First-principles data

PBEsol gives the (100) surface of Mn4GaAl in Cmmm (5.8 Å film) (remark: doubtful) a density of states within about 0.2 eV of the Fermi energy of 0.789 states/eV per atom, a spin polarization near the Fermi level of 2.01 % and a maximum local spin moment of 1.480 μB.

r2SCAN+rVV10 predicts that a (010)-oriented surface of monoclinic Ca2Cu2Sn in C2/c (11.2 Å thick film) has a density of states within about 0.2 eV of the Fermi energy of 0.351 states/eV per atom.

r2SCAN+rVV10 gives the (100) surface of BaIrNiAs2 in I-4m2 (8.0 Å film) a density of states within about 0.2 eV of the Fermi energy of 0.541 states/eV per atom.

PBEsol gives a (010)-oriented surface of orthorhombic Sr2IrAuIn4 in Amm2 (6.7 Å thick film) (remark: doubtful) a density of states within about 0.2 eV of the Fermi energy of 0.653 states/eV per atom.

WC predicts that tetragonal MgHf2Ir3 in P4/mmm (remark: doubtful) has a density of states within about 0.2 eV of the Fermi energy of 0.442 states/eV per atom.

rVV10 predicts that Mo2ReSSe5 in Cm has a density of states within about 0.2 eV of the Fermi energy of 0.536 states/eV per atom.

HSE06 predicts that a (100)-oriented surface of tetragonal CaMgPt2Al in I-4m2 (8.2 Å thick film) (remark: doubtful) has a density of states within about 0.2 eV of the Fermi energy of 0.293 states/eV per atom.

HSE06 predicts that tetragonal MgRh2Al in P4/mmm has a density of states within about 0.2 eV of the Fermi energy of 0.245 states/eV per atom and a Fermi-surface average of vF of 8.821 10⁵ m/s.

HSE06 predicts that tetragonal Fe3Al5 in P4/mmm has a density of states within about 0.2 eV of the Fermi energy of 0.200 states/eV per atom.

r2SCAN gives a (010)-oriented surface of monoclinic Hf5Zr2N2 in C2/m (6.6 Å thick film) a density of states within about 0.2 eV of the Fermi energy of 0.813 states/eV per atom.

HSE06 gives Rh7In3 in C2/m a density of states within about 0.2 eV of the Fermi energy of 0.619 states/eV per atom.

HISS gives HfTaS2Se2 in C2/m a density of states within about 0.2 eV of the Fermi energy of 0.292 states/eV per atom.